Calculated properties

- B2 Be2 Ca1 O6 in P1: derived from r2SCAN and from AFQMC on cohesion (with the RPA's size correction) cohesive energy by AFQMC per volume 0.747 eV/Å³
- aluminium antimonate (AlSbO4) in Cmmm: derived from r2SCAN and from AFQMC on cohesion (with the RPA's size correction) cohesive energy by AFQMC per volume 0.513 eV/Å³
- wurtzite BeO in P63mc: derived from r2SCAN and from AFQMC on cohesion (with the RPA's size correction) cohesive energy by AFQMC per volume 0.905 eV/Å³
- aluminum orthoarsenate (AlAsO4) in P2/c: derived from r2SCAN and from AFQMC on cohesion (with the RPA's size correction) cohesive energy by AFQMC per volume 0.585 eV/Å³